DFT results

cubic BN (F-43m) with Se on 1.56% of the N sites (1.3×10²¹ cm⁻³), periodic array of neutral dopants, at the undoped r2SCAN lattice by r2SCAN (remark: not checked against measurements) => spin–orbit coupling (SOC) contribution to the Fermi level position above the conduction band bottom for rigid-band filling of the pure host to the same electron density 0.000 eV
rutile GeO2 (P42/mnm) doped with Cl on 2.08% of the O sites (1.5×10²¹ cm⁻³), periodic neutral impurities, r2SCAN lattice of the undoped host by r2SCAN (remark: not checked against measurements) => spin–orbit coupling (SOC) contribution to the Fermi level position above the conduction band bottom for rigid-band filling of the pure host to the same electron density 0.000 eV
Si3Ge (P-4m2) with Bi on 1.56% of the Ge sites (1.9×10²⁰ cm⁻³), ordered alloy, periodic array of neutral dopants, at the undoped r2SCAN lattice by r2SCAN (remark: not checked against measurements) => spin–orbit coupling (SOC) contribution to the Fermi level position above the conduction band bottom for rigid-band filling of the pure host to the same electron density 0.000 eV
P-4m2 InAlP2 with 6.8×10²⁰ Be atoms/cm³ occupying 6.25% of the In positions, long-range-ordered alloy, regularly spaced neutral dopants, constrained to the pristine r2SCAN cell by r2SCAN (remark: not checked against measurements) => spin–orbit coupling (SOC) contribution to the depth of EF below the valence band top for the pure host with rigid bands at the same hole density 0.025 eV
heavily doped InSb (F-43m) with 3.12% substitution of In by Zn ([Zn] = 4.5×10²⁰ cm⁻³), periodically repeated neutral impurities, r2SCAN+rVV10 lattice of the pure host by r2SCAN (remark: not checked against measurements) => spin–orbit coupling (SOC) contribution to the depth of EF below the valence band top for the pure host with rigid bands at the same hole density 0.161 eV
Sn-doped BAs (F-43m, 3.12% of B sites substituted, 1.1×10²¹ cm⁻³), periodic neutral impurities, r2SCAN lattice of the undoped host by r2SCAN (remark: not checked against measurements) => spin–orbit coupling (SOC) contribution to the Fermi level position above the conduction band bottom for rigid-band filling of the pure host to the same electron density 0.000 eV
Li-doped ZnSe (F-43m, 6.25% of Zn sites substituted, 1.4×10²¹ cm⁻³), periodic neutral impurities, r2SCAN lattice of the undoped host by r2SCAN (remark: not checked against measurements) => spin–orbit coupling (SOC) contribution to the depth of EF below the valence band top for the pure host with rigid bands at the same hole density 0.102 eV
Zn2SnO4 (P4122) with 6.25% of the Zn sites occupied by Ti (1.5×10²¹ cm⁻³), neutral dopants in a periodic supercell, site with 6 O neighbours, lattice fixed at the undoped host's r2SCAN values, site symmetry 2 by r2SCAN (remark: not checked against measurements) => spin–orbit coupling (SOC) contribution to the Fermi level position above the conduction band bottom for rigid-band filling of the pure host to the same electron density 0.000 eV
heavily doped AlSb (F-43m) with 3.12% substitution of Sb by C ([C] = 5.4×10²⁰ cm⁻³), periodically repeated neutral impurities, r2SCAN+rVV10 lattice of the pure host by r2SCAN (remark: not checked against measurements) => spin–orbit coupling (SOC) contribution to the depth of EF below the valence band top for the pure host with rigid bands at the same hole density 0.132 eV
Zn2SnO4 (P4122) with 6.25% of the Zn sites occupied by Sb (1.5×10²¹ cm⁻³), neutral dopants in a periodic supercell, site with 4 O neighbours, lattice fixed at the undoped host's r2SCAN values, site symmetry 2 by r2SCAN (remark: not checked against measurements) => spin–orbit coupling (SOC) contribution to the Fermi level position above the conduction band bottom for rigid-band filling of the pure host to the same electron density 0.000 eV
orthorhombic Pmc2₁ MgZnO2 with Al at 2.6×10²¹ cm⁻³ on 12.5% of Mg sites, long-range-ordered alloy, regularly spaced neutral dopants, constrained to the pristine r2SCAN cell by r2SCAN (remark: not checked against measurements) => spin–orbit coupling (SOC) contribution to the Fermi level position above the conduction band bottom for rigid-band filling of the pure host to the same electron density -0.001 eV
heavily doped GaAs (F-43m) with 1.56% substitution of Ga by Zr ([Zr] = 3.4×10²⁰ cm⁻³), periodic neutral impurities, r2SCAN lattice of the undoped host by r2SCAN (remark: not checked against measurements; dopant states pin the Fermi level, so the carrier count is an estimate) => spin–orbit coupling (SOC) contribution to the Fermi level position above the conduction band bottom for rigid-band filling of the pure host to the same electron density 0.002 eV
Se-doped AlSb (F-43m, 6.25% of Sb sites substituted, 1.1×10²¹ cm⁻³), periodically repeated neutral impurities, r2SCAN+rVV10 lattice of the pure host by r2SCAN (remark: not checked against measurements) => spin–orbit coupling (SOC) contribution to the Fermi level position above the conduction band bottom for rigid-band filling of the pure host to the same electron density -0.001 eV